Simulation summary

diffusion of the pair of substitutional Cl and a vacancy on Co sites along the coincidence interface of Si-terminated CoSi2(111) with Si-terminated 3C-SiC(111), 9:13 coincidence cell, rotation angle 13.9°, SiC strained by 1.5% and 1.5%
functional: RPBE
remark: the same calculation in r2SCAN missed its lab check; an idealized interface
segregation energy relative to the same defect in bulk CoSi2 (negative = favourable): -2.28 eV

diffusion of the interstitial C along the coincidence interface of Si-terminated CoSi2(111) with N-terminated WC-type TaN(0001), 7:12 coincidence cell, rotation angle 10.9°, TaN strained by -2.2% and -2.2%
functional: RPBE
remark: the same calculation in r2SCAN missed its lab check; an idealized interface; the defect's lowest form includes an antisite, and might come apart; some host atoms leave their sites in the lowest form; a lower structure may exist; the clean interface may be only metastable
segregation energy relative to the same defect in bulk CoSi2 (negative = favourable): -2.46 eV